| Compound | Space group | System | Functional | Remark | Result |
|---|---|---|---|---|---|
| Cu (111), bare | - | full inhibitor layer of trimethoxy(phenyl)silane (bound by SiPh(OMe)3 → SiC9H13O3* + ½ H2), 1.48 nm² cell, 2.0 molecules per nm² | r2SCAN+rVV10 | the full layer is unfavourable at 200 °C and 100 Pa; this layer may not form | diameter of the largest gap after removing the most weakly bound molecule 3.1 Å; fractional surface coverage by the molecules' van der Waals spheres 0.99; largest opening diameter 0.5 Å; mean z_top of the molecules above the surface 6.5 Å |
| adlayer of SiCl on Si-terminated TiSi₂(111) in the C54 phase | - | 1.36 nm² cell | rev-vdW-DF2 | the surface itself rearranges; at best metastable in rev-vdW-DF2 | work function at a coverage of 5.9 per nm² 5.46 eV; average net Bader charge on each adsorbate at 5.9 nm^-2 -0.18 e; work function at a coverage of 11.0 per nm² 5.52 eV; average net Bader charge on each adsorbate at 11.0 nm^-2 -0.13 e |
| CH₃CH₂CO adsorbed on the Co(0001) surface | - | - | RPBE//rev-vdW-DF2 | the same calculation in rev-vdW-DF2 missed its lab check | formation energy E_f with respect to gaseous CH₄, H₂O and H₂ 3.62 eV |
| gaseous SnMe3Br⁻ | - | doublet, anion of: bromotrimethyltin | ωB97X-D3(BJ) | - | highest Hirshfeld-integrated spin density on a single methyl ligand 0.18; Hirshfeld atomic spin population of bromine 0.19 |
| amorphous InGaZnO4 | - | O atom (bonded to 3 In; to 3 In and 1 Ga without the defect; 3.51 Å from the defect) at interstitial H (charge -1; as a hydroxyl; nearest metals Zn at 2.4 Å, Ga at 2.4 Å, Zn at 2.5 Å, In at 2.7 Å and In at 2.8 Å) | r²SCAN | such values missed their lab check; a learned potential made the glass; metals trap two of the electrons, and in HSE06 such forms are almost never as stable as charge +1 | ¹⁷O quadrupole coupling C_Q (eQV_zz/h) 3.03 MHz; quadrupole asymmetry parameter η 0.41 |
| cubic molybdenum | Im3̄m | isolated [110] wire in vacuum, 1.27 nm in diameter,, 36 atoms per repeat | PBEsol on rescaled r2SCAN geometries | - | density of states at the Fermi level 0.989 states/(eV atom) |
| dried amorphous SiO2, with strained, exposed Si and 1.4 free OH per nm² | - | O atom (bonded to C, and to Si of the surface) of intact adsorbed benzaldehyde, coverage 0.69 per nm² | r2SCAN ΔSCF on r2SCAN+rVV10 geometries | not checked against measurements; one small patch, and a learned potential made the glass; the surface is metastable, as it has a lower form; at best metastable, as a reacted form is lower | core-level O 1s binding-energy shift (relative to O bonded to C in gaseous benzaldehyde) 1.95 eV; initial-state part of the O 1s shift (relative to O bonded to C in gaseous benzaldehyde) 2.79 eV; final-state (screening) part of the O 1s shift (relative to O bonded to C in gaseous benzaldehyde) -0.84 eV |
| NO adsorbed on Ru(0001)-(2×2)-O with 0.25 ML O in hcp hollows | - | coverage 0.99 per nm², intact | r2SCAN+rVV10 | - | shortest N-Ru bond length between adsorbate and surface 1.75 Å; maximum adsorption-induced N–O bond length change 0.009 Å |
| cubic germanium | Fd3̄m | Pt substituting for Ge at an undissociated screw dislocation, Burgers vector 1/2⟨110⟩, line along ⟨110⟩, core structure: glide set, reconstructed with a double period, one defect per 16.1 Å of line | dielectric-dependent r2SCAN hybrid on r2SCAN geometries | the same calculation in r2SCAN missed its lab check in Si; an electronic state is unsure | Eb to the dislocation (q = 0, Eb > 0 attractive) 1.29 eV |
| Ca-Si co-doped wurtzite AlN with 16.7% Ca and 16.7% Si on the cation sites | - | (0001) film at -3% biaxial strain, one quasi-random Al32Ca8Si8N48 cell | r²SCAN | the same calculation in r2SCAN+rVV10 missed its lab check | high-frequency relative permittivity ε∞ perpendicular to c 4.43; optical dielectric constant along the c-axis 4.63 |
| reaction cyclo[CH2CHCHCHCHCH]* → C6H6* + H* on Si-terminated hexagonal MoSi2(10-11) | - | - | harmonic transition-state theory on r2SCAN+rVV10//rev-vdW-DF2 | the same calculation in rev-vdW-DF2 missed its lab check on barriers | log10 kf(200 °C) in s⁻¹ 4.9; log10 kf(300 °C) in s⁻¹ 6.6; log10 kf(400 °C) in s⁻¹ 7.9; log10 kb (s⁻¹ per site, unit coverages) at 300 °C 0.6 |
| amorphous oxide with a metal composition of In:Ga:Zn = 1:3:2 | - | O atom (bonded to 2 Ga and 1 Zn at 1.84 to 2.04 Å), defect-free, quenched sample 1 | r2SCAN with semicore states | such values missed their lab check; a learned potential made the glass | ¹⁷O quadrupole coupling C_Q (eQV_zz/h) -5.29 MHz |
| bare WC(0001), ending in W | - | reaction [C6H5N]H* + Ru(EtCp)2 → [C6H5N]Ru(EtCp)* + EtCpH (Ru(EtCp)2 = bis(ethylcyclopentadienyl)ruthenium) at a full inhibitor layer of aniline (bound by aniline → C6H6N* + ½ H2; 3.4 per nm²), 0.88 nm² cell | r2SCAN+rVV10 | not checked against measurements | saddle-point energy relative to the isolated reactants 1.25 eV; ΔE, separated reactants → adsorbed products 0.56 eV; ΔEr for non-interacting reactants going to non-interacting products 2.10 eV |
| free pair of neutral cobalt and zinc atoms | - | lowest electronic state found, relative to the separate atoms | scalar-relativistic MP2 | not checked against measurements | two-body interaction energy at 1.2 Å separation 33.87 eV; two-body interaction energy at 1.4 Å separation 14.57 eV; two-body interaction energy at 1.5 Å separation 9.178 eV; two-body interaction energy at 1.6 Å separation 5.672 eV; two-body interaction energy at 1.8 Å separation 1.886 eV; two-body interaction energy at 2 Å separation 0.334 eV |
| non-crystalline HfO₂ carrying 6.7 OH per nm² of surface | - | surface O atom (bonded to H and Hf, and to C of the adsorbate; donating an H bond to O; 0.3 Å below the adsorbate-free surface's top heavy atom) beside intact adsorbed acetone, coverage 0.84 per nm² | PBEsol ΔSCF on r2SCAN+rVV10 geometries | its lab check passed, but had no case like this; one small patch, and a learned potential made the glass; a bond of the surface opens | O 1s binding energy (referenced to the vacuum level of the adsorbate-free surface, calibrated to one measured line) 537.46 eV; O 1s chemical shift referenced to the substrate's own O 1s line 2.95 eV |
| SiN(CH₃)₂* + H* → HN(CH₃)₂* + Si* on the Ni-terminated δ-Ni₂Si(100) surface (b < a < c) | - | - | r2SCAN+rVV10//rev-vdW-DF2 | the same calculation in rev-vdW-DF2 missed its lab check | Ea relative to separately adsorbed reactants 1.69 eV |
| In_W defect 5.1 Å beneath the Si-terminated surface of tetragonal WSi₂(112) | - | - | rev-vdW-DF2 | this method missed its lab check on pure metals | substitutional incorporation energy (In source: gaseous InH₃ minus 3/2 H₂, W sink: crystalline W) 1.93 eV |
| elemental silicon | - | Ga–vacancy pair, charge 0, spin 1/2, about Cs symmetry, nucleus: Si with 4 Si at 2.36 Å, 3.83 Å from the atom with the most spin | HSE06 | - | N↑ − N↓ in the atom's Voronoi cell 0.033 electrons; s-projected spin magnetization within the atom's PAW sphere 0.003 electrons; p-orbital spin population in the atom's PAW sphere 0.012 electrons; d-orbital spin population in the atom's PAW sphere 0.001 electrons |
| t-ZrO₂ (101) slab in vacuum (P42/nmc, 5 cation layers) | - | indexed on a 3.6 × 3.6 × 5.2 Å cell, with 3 H2O taken up on each face per 45 Å² cell | one-shot HSE06 on r2SCAN+rVV10 orbitals and geometries | not checked against measurements; sensitive to the arrangement of H; the k-mesh can miss a band edge | ionisation potential averaged over the two faces 7.25 eV; electron affinity χ (two-surface average) 1.27 eV; calculated band gap (counting any surface states) 5.98 eV |
| amorphous indium zinc oxide (In:Zn = 1:2 in atomic ratio) with interstitial hydrogen | - | 156-atom sample no. 7 | r2SCAN + transition-state theory | a learned potential made the glass; not checked against measurements | proton-to-deuteron diffusion coefficient ratio at 100 °C 5.6; proton-to-deuteron diffusion coefficient ratio at 200 °C 3.2; proton-to-deuteron diffusion coefficient ratio at 300 °C 2.5; proton-to-deuteron diffusion coefficient ratio at 400 °C 2.0 |
| reaction 3 Al(CH3CH(CH2)CH3)3(g) + Sc(N(CH3)2)3(g) → Al3Sc(s) + 9/2 CH3CH(CH3)CH3(g) + 9/2 CH3C(CH2)CH3(g) + 3 CH3NCH2(g) + 3/2 H2(g) | - | - | r2SCAN+rVV10//rev-vdW-DF2 | this method missed its lab check, putting depositions too far uphill | ΔE_elec of reaction 3.01 eV; reaction free energy ΔG(T = 200 °C, pi = 1 bar for each gas) -4.24 eV; reaction free energy ΔG(T = 300 °C, pi = 1 bar for each gas) -5.60 eV; reaction free energy ΔG(T = 400 °C, pi = 1 bar for each gas) -6.95 eV |
| amorphous Ga-Zn-O with Ga:Zn = 2:1 | - | O atom (bonded to 1 Ga and 2 Zn; 3.50 Å from the defect) at interstitial H (charge +1; as a hydroxyl; nearest metals Zn at 2.3 Å, Ga at 2.4 Å, Zn at 2.6 Å, Zn at 2.8 Å and Ga at 3.1 Å) | r²SCAN | not checked against measurements; a learned potential made the glass; without the cell's charged background, about 0.2 eV higher per unit of positive charge; with the core hole its sign may differ | initial-state O 1s core-level binding energy shift relative to the O average in the defect-free film -0.77 eV; initial-state O 1s core-level binding energy shift relative to the same atom in the defect-free structure 0.05 eV |
| SiHF₂ adsorbed on the Ir(211) surface | - | - | rev-vdW-DF2 | - | minimum adsorbate–surface Si–Ir distance 2.35 Å; F-Si bond length of the adsorbed species 1.61 Å; Si-H bond length of the adsorbed species 1.49 Å |
| Si₃N₄(0001) (β phase) covered by NH₂ at 6.0 per nm² and NH at 6.0 per nm² | - | etch step (*N)2(*NH)SiF + CH2F2(g) → (*N)2SiF2 + *NH(CH2F) (CH2F2 breaking the Si-N back bond (to *NH)), 1.50 nm² cell | rev-vdW-DF2//r2SCAN+rVV10 | not checked against measurements; other bonds change too | ΔE_rxn (separated reactants → product) 1.79 eV; reaction energy ΔE = E(product) − E(separated reactants), most favorable site found 1.92 eV |
| (0001)-oriented α-Al₂O₃ with a hydroxylated surface, 15.3 bridge-bonded OH per nm² | - | reaction O-H* + O-Hf(NEtMe)3* → (O)2Hf(NEtMe)2* + HNEtMe (later ligand exchange; following O-H* + Hf(NEtMe)4 → O-Hf(NEtMe)3* + HNEtMe; the grafted Hf is bonded to one O and two OH of the surface), 1.37 nm² cell | r2SCAN+rVV10 | this method missed its lab check on barriers | activation barrier 0.01 eV; barrier for the back reaction of the adsorbed products 0.26 eV; max(Ej − Ei) over all states i and later states j of the reaction path, including the desorbed state 1.02 eV |
| amorphous In-Zn-O with In:Zn = 1:3 | - | O atom (bonded to 1 In and 3 Zn; 1.64 Å from the defect) at interstitial H (charge +1; as a hydroxyl; nearest metals Zn at 2.1 Å, Zn at 2.4 Å, In at 2.6 Å, In at 2.7 Å and Zn at 2.7 Å) | r²SCAN | not checked against measurements; a learned potential made the glass; includes a lasting rearrangement of the glass; without the cell's charged background, about 0.2 eV higher per unit of positive charge; with the core hole its sign may differ | initial-state O 1s core-level binding energy shift relative to the O average in the defect-free film -0.16 eV; initial-state O 1s core-level binding energy shift relative to the same atom in the defect-free structure 0.11 eV |
| a-MoO₃ with 4.1 OH/nm² (Mo native oxide model) | - | reaction C2H5O* → C2H4 + OH* at a full inhibitor layer of ethanol (bound by EtOH + OH* → C2H5O* + H2O; 3.4 per nm²), 1.46 nm² cell | transition-state theory on r2SCAN+rVV10 | this method missed its lab check on layers' densities and losses; from a constrained structure, not a true saddle; one patch of a glass that a learned potential made; the loss may only thin the layer; with estimated vibrations | log10 of the site-normalized net reaction rate in s⁻¹ at 150 °C, with competing channels neglected -4.0; log10 of the site-normalized net reaction rate in s⁻¹ at 250 °C, with competing channels neglected -0.7; log10 of the site-normalized net reaction rate in s⁻¹ at 350 °C, with competing channels neglected 1.6; log10 of the site-normalized net reaction rate in s⁻¹ at 450 °C, with competing channels neglected 3.2 |
| dissociation of adsorbed C₂H₂ into 2 adsorbed CH on Rh(111) at a Zn precoverage of 15.9 nm⁻² | - | 1.01 nm² cell | rev-vdW-DF2 | not checked against measurements | reaction energy with each species adsorbed separately 2.02 eV |
| Ca-Ti co-doped wurtzite AlN with 8.33% Ca and 8.33% Ti on the cation sites | - | stress-free, one quasi-random Al40Ca4Ti4N48 cell, lowest unconstrained path found for polarization reversal in 48 formula units | r2SCAN+rVV10 | - | transition-state volume per cation 22.47 Å³; c/a at the transition state 1.605; calculated band gap (at the transition state) 2.13 eV |
| pair of neutral Sb atoms in vacuum | - | lowest electronic state found, spin-unrestricted | scalar-relativistic r2SCAN | - | ⟨S²⟩ value at R = 1.4 Å 0.00; ⟨S²⟩ value at R = 1.5 Å 0.00; ⟨S²⟩ value at R = 1.6 Å 0.00; ⟨S²⟩ value at R = 1.8 Å 0.00; ⟨S²⟩ value at R = 2 Å 0.00; ⟨S²⟩ value at R = 2.2 Å 0.00 |
| lone Ru adatom on a suspended 1H-MoS₂ sheet, one layer thick, with a 21.8° tilt boundary of pentagons and heptagons with S-S bonds | - | where it lands | r2SCAN+rVV10 | this method missed its lab check | distance of the atom from the monolayer mid-plane 1.32 Å |
| formation of MoN* and H₂O* from Mo(H₂O)N* on the Mo/N-terminated (001) facet of β-phase Mo₂N | - | - | optB88-vdW//rev-vdW-DF2 | this method puts whole depositions too far uphill | reaction energy with each species adsorbed separately 0.29 eV |